Task: estimate the DFT (PBEsol) result for a substitutional Si impurity at the C site in MAX-phase GaMo2C (1 in 8).
Answer: substitution energy 2.16 eV

Q: What does BEEF-vdW give for a neutral Ag vacancy (4-fold site) in tetragonal SnZn4Ag3Sr2 (space group P-4m2) (30-atom cell, from the pure elements) (remark: doubtful: it includes the strain energy of another functional's geometry)?
A: The defect formation energy is 0.39 eV.

Task: estimate the DFT (PBEsol) result for a neutral C vacancy (5-fold site) in Ti4Zr2C5 (space group R-3m) (33-atom cell).
Answer: density of states within about 0.4 eV of the Fermi level 0.570 states/eV per atom

Q: What does LAK give for the (110) surface of Al2O3 (space group C2/c) (9.3 Å film) (remark: doubtful: it includes the strain energy of another functional's geometry)?
A: The surface energy is 1.50 J/m².
As measured, Al2O3 (phase not stated) has a mean surface energy of 0.905 J/m² (face).

Q: What does r2SCAN meta-GGA give for monoclinic RhRb3CsO4 (space group Cm) (remark: doubtful)?
A: The hole mass (harmonic mean over directions) is 4.929 m_e.

Task: estimate the PBEsol+SOC result for a (110)-oriented surface of L21 InCu2Gd (9.3 Å film).
Answer: density of states within about 0.2 eV of the Fermi level 0.810 states/eV per atom, largest spin moment on one atom 6.779 μB and largest orbital moment on one atom, in size 0.193 μB

Task: estimate the r2SCAN+SOC result for neutral antisite Ag on the Te sublattice (next to 5 Ag and 1 Bi) in monoclinic BiAg3Te4 (space group C2/m) (24-atom cell).
Answer: density of states within about 0.4 eV of the Fermi level 0.415 states/eV per atom

Q: What does DFT-LDA give for a substitutional Ga impurity at the Sn site in cubic SnV6Ge (space group Pm-3) (1 in 4) (remark: doubtful: it includes the strain energy of another functional's geometry)?
A: The substitution energy is -0.59 eV.

Task: estimate the PET-OMat-S (machine-learned potential) result for a substitutional Sb impurity at the Ca site in rocksalt calcia (space group Fm-3m) (1 in 16).
Answer: substitution energy 5.77 eV

Q: What does PET-OMat-S (machine-learned potential) give for a substitutional C impurity at the N site in hexagonal Zr5Ge3N (space group P63/mcm) (1 in 4)?
A: The substitution energy is 1.62 eV.

Task: estimate the r2SCAN+D4 result for neutral H in an interstitial position in trigonal Ba3Se2Po (space group P-3m1) (24-atom cell).
Answer: net spin moment of the cell 1 μB

Q: What does PET-OMAD-S (machine-learned potential) give for a (001)-oriented surface of orthorhombic RuNb3 (space group Cmcm) (9.0 Å film)?
A: The surface energy is 2.41 J/m².

Q: What does DFT (PBEsol) give for neutral antisite Al on the Mo sublattice in tetragonal Al6MoTi (space group P4/mmm) (32-atom cell)?
A: The density of states within about 0.4 eV of the Fermi level is 0.369 states/eV per atom.

Q: What does MS-PBEl give for a (010) film of MoPt2Si2Ge (about 9 Å thick (on the ordered crystal's own axes), with Sn for the outermost Si)?
A: The density of states within about 0.2 eV of the Fermi level is 0.844 states/eV per atom.

Q: What does WC give for NaSr2Pb2B3N6 (space group Fmmm) (remark: doubtful: it includes the strain energy of another functional's geometry)?
A: The energy of mixing from NaSr4B3N6 and NaPb4B3N6 in the Im-3m structure is -10.75 meV/atom.

Q: What does r2SCAN meta-GGA give for a (110)-oriented surface of tetragonal AlPt2Mn (space group P4/mmm) (16.1 Å film) (remark: not the ground state)?
A: The net moment is 1.11 μB per atom.

Q: What does rMS-RPBEl give for a (11-20)-oriented surface of rhombohedral barium silicofluoride (space group R-3m) (14.4 Å film) (remark: doubtful: it includes the strain energy of another functional's geometry)?
A: The surface energy is 0.14 J/m².

Task: estimate the r2SCAN+rVV10 result for orthorhombic MoTa2Zr2C5 (space group Imm2).
Answer: energy of formation -0.72 eV per atom

Task: estimate the DFT (PBEsol) result for rhombohedral ZrVCN (space group R-3m).
Answer: lattice constant a 3.091 Å and lattice constant c 30.16 Å

Task: estimate the DFT (PBEsol) result for a (110)-oriented surface of B2 thorium monoantimonide (8.1 Å film).
Answer: work function 3.60 eV

Q: What does DFT (PBEsol) give for a substitutional Hf impurity at the Nb site (site 3 of 3) in monoclinic Mo6Nb5Ta (space group C2/m) (1 in 10)?
A: The density of states within about 0.4 eV of the Fermi level is 0.760 states/eV per atom.

Task: estimate the v2-sregTM result for a (010)-oriented surface of orthorhombic GaNiY (space group Pnma) (8.5 Å film).
Answer: density of states within about 0.2 eV of the Fermi level 0.699 states/eV per atom

Q: What does HSE06 hybrid DFT give for a (110)-oriented surface of tetragonal Bi2SnZn (space group I-42d) (6.9 Å film) (remark: doubtful)?
A: The electron affinity is 4.26 eV.

Q: What does DFT (PBEsol) give for a substitutional Nb impurity at the Al site in sodalite-type C4A3 (1 in 12)?
A: The lattice constant a is 8.789 Å, the mean distance from the doped site to its 4 nearest neighbours is 1.929 Å and the change in volume per atom is 0.138 %.